First-principles data

Compound & Case & Functional & Remark & Thermochemical threshold energy at 0 K [eV] \\
\hline
dissociative electron ionisation of an isolated CF$_3$OO molecule giving neutral CF$_3$O, O⁺ and 2 outgoing electrons & parent molecule: trifluoromethylperoxyl radical & CCSD(T)//ωB97X-D3(BJ) & not checked against measurements & 16.04 \\
gas-phase DI channel e⁻ + CH$_3$CF$_2$ → 2e⁻ + CH$_3$CF⁺ + F & parent molecule: 1,1-difluoroethyl radical & B2GP-PLYP-D3(BJ)//ωB97X-D3(BJ) & not checked against measurements & 13.53 \\
the gas-phase ion-pair formation e⁻ + SiPh(OMe)3 → SiPh(OMe)2⁺ + OCH3⁻ + e⁻ & - & B2GP-PLYP-D3(BJ)//ωB97X-D3(BJ) & not checked against measurements & 9.34 \\
gas-phase dissociative electron attachment e⁻ + SiH(OEt)2 → SiH(OEt) + OEt⁻ & - & PBE0-D3(BJ)//ωB97X-D3(BJ) & not checked against measurements & 1.81 \\